First-principles data

PET-OMAD-S (machine-learned potential) predicts that Cu8Mg (I4/mmm) (remark: without LO-TO splitting) has a top zone-centre optical mode of 315 cm-1.